DFT results

- the aqueous cleavage of the Si-O bond of SiF3-OSiH3 (a cluster model of SiO2) by water, no further explicit waters, etchant at 1 mol/L, associative path: r2SCAN-D4/SMD//B3LYP-D4 (remark: this method missed its lab check) Gibbs free energy change from the separated reactants to the product complex at 25 °C 17.1 kJ mol⁻¹
- cleavage of the lateral-edge Si-O bond of SiF-O at a corner of the Si6O9 prism cluster for SiO2, other corners H-terminated, by H3PO4 in aqueous solution, extra explicit waters: 3, etchant: 1 M, mechanism: associative: PBE0-D3(BJ)/SMD//B3LYP-D4 (remark: this method missed its lab check) Gibbs free energy change from the separated reactants to the product complex at 25 °C 17.6 kJ mol⁻¹
- aqueous In–As oxidation reaction between H2O2 and the In(OH)2(H2O)–AsH2 molecular cluster model of InAs, cluster-continuum, 1 added explicit waters, etchant at 1 M, stepwise oxidative path: r2SCAN-D4/SMD//B3LYP-D4 (remark: this method missed its lab check; includes the metal's uptake of water; the metal may hold too few waters) Gibbs free energy change from the separated reactants to the product complex at 25 °C -265.7 kJ mol⁻¹
- the aqueous cleavage of the Si-N bond of SiCl(OH)2-NHSiH3 (a cluster model of nitride with leftover Cl) by F⁻, 3 further explicit waters, etchant at 1 mol/L, associative path: PBE0-D3(BJ)/SMD//B3LYP-D4 (remark: this method missed its lab check) Gibbs free energy change from the separated reactants to the product complex at 25 °C -27.2 kJ mol⁻¹
- the aqueous cleavage of the Si-O bond of Si(OH)3-OH by H3PO4, 6 further explicit waters, etchant at 1 mol/L, associative path: LC-ωPBE-D3(BJ)/SMD//B3LYP-D4 (remark: this method missed its lab check) Gibbs free energy change from the separated reactants to the product complex at 25 °C 16.6 kJ mol⁻¹
- HF-mediated Si–N bond cleavage in the Si(NH2)2(OH)-NHSiH3 cluster model of SiN_x in water, no added explicit waters, c(etchant) = 1 mol dm⁻³, via an associative pathway: LC-ωPBE-D3(BJ)/SMD//B3LYP-D4 (remark: this method missed its lab check) Gibbs free energy change from the separated reactants to the product complex at 25 °C -62.3 kJ mol⁻¹
- In–O bond cleavage by HCl in the indium silicate cluster model In(OH)2(H2O)-OSi(OH)3 in aqueous solution, pathway with the new ligand coordinating to the metal first, 3 additional explicit waters, preformed etchant complex at 1 mol/L: ωB97M-V/SMD//B3LYP-D4 (remark: this method missed its lab check; includes the metal's uptake of water; the metal may hold too few waters; forms with a further bridge, which can be much lower, were left out) Gibbs free energy change from the separated reactants to the product complex at 25 °C -78.8 kJ mol⁻¹
- aqueous cleavage of the Si-Si bond of SiF-Si at a corner of a ten-atom cage cut from silicon and capped with H, as on a (111) face (a cluster model of silicon) by F⁻ with NH4⁺, 1 M pre-complexed etchant, +3 explicit H2O, associative route: ωB97M-V/SMD//B3LYP-D4 (remark: this method missed its lab check) Gibbs free energy change from the separated reactants to the product complex at 25 °C -72.5 kJ mol⁻¹
- aqueous Si–N bond cleavage in Si(OH)2F-NHSiH3 (Si3N4 cluster model) by H2O with the assistance of NH3, extra explicit waters: 3, etchant: 1 M, mechanism: associative: r2SCAN-D4/SMD//B3LYP-D4 (remark: this method missed its lab check) Gibbs free energy change from the separated reactants to the product complex at 25 °C -34.0 kJ mol⁻¹
- F⁻-induced Ta–O bond scission in the Ta2O5 model cluster TaO(OH)2-OTaO(OH)2 in water, plus 4 explicit H2O, etchant conc. 1 M, route beginning with attachment of the incoming group to the metal: r2SCAN-D4/SMD//B3LYP-D4 (remark: this method missed its lab check; includes the metal's uptake of water; the metal may hold too few waters; forms with a further bridge, which can be much lower, were left out) Gibbs free energy change from the separated reactants to the product complex at 25 °C -102.1 kJ mol⁻¹
- the aqueous oxidation of the Ge-Si bond of GeH(SiH3)(OH)-SiH3 (a cluster model of SiGe) by H2O2 with HCl, 3 further explicit waters, etchant at 1 mol/L, its parts already together, multistep oxidation: r2SCAN-D4/SMD//B3LYP-D4 (remark: this method missed its lab check) Gibbs free energy change from the separated reactants to the product complex at 25 °C -441.3 kJ mol⁻¹
- oxidation of the Si-Ge bond in the SiGe cluster model SiF3-Ge(GeH3)3 by aqueous peracetic acid, with 3 extra water molecules treated explicitly, 1 mol L⁻¹ etchant, oxidation via a multistep mechanism: r2SCAN-D4/SMD//B3LYP-D4 (remark: this method missed its lab check) Gibbs free energy change from the separated reactants to the product complex at 25 °C -431.4 kJ mol⁻¹